{"formula": "Nb2W5", "sg": "R-3m, No. 166", "xc": "PET-OMAD-S (machine-learned potential)", "B_0 [GPa]": 250}
{"formula": "Cu2ScInS3Te", "sg": "P1", "xc": "PET-OMat-S (machine-learned potential)", "B_0 [GPa]": 51}
{"formula": "Fe3PbSb2", "sg": "P-6m2, No. 187", "xc": "MACE-MPA-0 (machine-learned potential)", "B_0 [GPa]": 71}
{"formula": "TaW2N3", "sg": "P31m, No. 157", "xc": "PET-OMAD-S (machine-learned potential)", "B_0 [GPa]": 275}